Li5Mg2Ag5 (C2/m) | DFT-r2SCAN | bulk elastic modulus 44 GPa
La4SbTe7 (#115) | DFT-PBEsol | bulk elastic modulus 60 GPa
NbVB3 (#63) | DFT-r2SCAN | bulk elastic modulus 292 GPa
BaNb4O6 (#123) | DFT-r2SCAN | bulk elastic modulus 203 GPa